crystal  system  method  remark  trap energy E_T − E_V for the 0/-2 transition, referenced to the Ge valence band [eV]
regular Ge-Ge bond with added O near the interface of GeO₂ on Ge(001)  z = 1.1 Å into Ge, with z = 0 at interface 1  TASK  one site in one model; one charge is only metastable; the same calculation in HSE06 missed its lab check  1.28